| Formula | Space group | Case | Method | Remark | Result |
|---|---|---|---|---|---|
| C8 Rb1 | P6/mmm, #191 | (10-10) facet, 17.2 Å film | DFT-LDA | - | DOS near E$_F$ (about ±0.2 eV) 0.419 states/eV per atom |
| Nb1 Se2 | P6$_3$/mmc, #194 | isolated sheet, 4 layers | PBE+D3(BJ) | - | DOS near E$_F$ (about ±0.2 eV) 0.684 states/eV per atom |
| Mo2 W1 | Fmmm, #69 | (0 0 1) facet, 13.3 Å film | DFT-LDA | - | DOS near E$_F$ (about ±0.2 eV) 0.781 states/eV per atom |
| Pb5Sb | R32 | (10-10) surface, 5.2 Å film | DFT (PBEsol) | doubtful | DOS near E$_F$ (about ±0.2 eV) 0.482 states/eV per atom |
| Ni1 Pt1 V1 | C2/c, #15 | - | DFT (PBEsol) | - | DOS near E$_F$ (about ±0.2 eV) 0.778 states/eV per atom |
| Sb | - | film, in (11-20) orientation,, about 11 Å thick, with Sn for the outermost Sb | DFT (PBEsol) | - | DOS near E$_F$ (about ±0.2 eV) 0.579 states/eV per atom |
| hexagonal close-packed Al | - | (10-10) facet, 12.3 Å film | DFT (PBEsol) | doubtful | DOS near E$_F$ (about ±0.2 eV) 0.427 states/eV per atom |
| I1 Mo1 P1 | P6$_3$mc, #186 | isolated sheet, 4 layers | PBE+D3(BJ) | - | DOS near E$_F$ (about ±0.2 eV) 0.357 states/eV per atom |
| Co1 Cu1 | C2/m, #12 | (1 0 0) facet, 4.0 Å film | AM05 | - | DOS near E$_F$ (about ±0.2 eV) 0.930 states/eV per atom; spin polarisation near the Fermi level -64.69 %; largest on-site spin moment 1.646 μ_B |
| rock-salt SnSb | Fm-3m | (001) surface, 12.4 Å film | DFT (PBE) | doubtful | DOS near E$_F$ (about ±0.2 eV) 0.536 states/eV per atom |
| CuAuTe | Cmcm | (010) surface, 8.9 Å film | DFT (PBEsol) | - | DOS near E$_F$ (about ±0.2 eV) 0.348 states/eV per atom |
| Ge1 Pt2 Si1 | Pmc2$_1$, #26 | - | DFT (PBE) | - | DOS near E$_F$ (about ±0.2 eV) 0.245 states/eV per atom |